Simulation summary

| formula | symmetry | system | method | calculated band gap [eV] |
|---|---|---|---|---|
| Sc<sub>15</sub>Mg<sub>8</sub>BiO<sub>32</sub> | R-3m | no spin | r2SCAN0 | 5.1 |
| GeSiO<sub>4</sub> | P3<sub>1</sub>21 | - | DFT-HSE06 | 6.5 |